Computed values

[r2SCAN+rVV10] trigonal CoCu2Al3 [P3m1, no. 156]: DOS near EF (about ±0.2 eV) = 0.416 states/eV per atom, spin polarization near the Fermi level = -20.75 %, maximum site-projected spin moment = 1.057 Bohr magnetons
[AM05] monoclinic La2AlSi(110) surface [P2_1/m, no. 11], 10.0 Å thick film: DOS near EF (about ±0.2 eV) = 0.757 states/eV per atom
[DFT-LDA] La2Ni3Si2 [C2/m]: DOS near EF (about ±0.2 eV) = 0.722 states/eV per atom
[DFT-LDA] cubic HfIrCoIn(110) surface [F-43m, no. 216], 9.0 Å thick film: DOS near EF (about ±0.2 eV) = 0.636 states/eV per atom, maximum site-projected spin moment = 0.000 Bohr magnetons
[DFT-LDA] tetragonal Ba2NiO4(001) surface [I4/mmm, no. 139], 19.3 Å thick film: DOS near EF (about ±0.2 eV) = 1.104 states/eV per atom
[WC] cubic MoPd12(001) surface [Im-3, no. 204], 11.0 Å thick film: DOS near EF (about ±0.2 eV) = 1.090 states/eV per atom
[HSE06 hybrid DFT] tetragonal CuAl2Se4 [I-42m, no. 121]: DOS near EF (about ±0.2 eV) = 0.447 states/eV per atom
[HSE06 hybrid DFT] tetragonal NbRhAu(100) surface [I4mm, no. 107], 8.4 Å thick film: DOS near EF (about ±0.2 eV) = 0.602 states/eV per atom